reduced-density amorphous InGaZnO4 (ρ = 5.53 g cm⁻³), O atom (neighbours Ga at 1.88 Å (which has 3 O), Ga at 1.89 Å (4 O), In at 2.20 Å (5 O); 2.45 Å from the defect) at an O vacancy (charge +1; the missing O was bonded to 2 In and 2 Ga; nearest metals Ga at 1.9 Å, In at 2.1 Å, Ga at 2.5 Å, In at 2.6 Å and Ga at 3.4 Å) by r²SCAN (remark: not checked against measurements; a learned potential made the glass; this form is never the stable one in HSE06) => isotropic component of the ¹⁷O hyperfine tensor -46.1 MHz, ¹⁷O hyperfine coupling Axx (smallest-magnitude principal value) -36.8 MHz, ¹⁷O HFC tensor principal value of intermediate magnitude -36.9 MHz, largest-magnitude ¹⁷O A-tensor principal component -64.6 MHz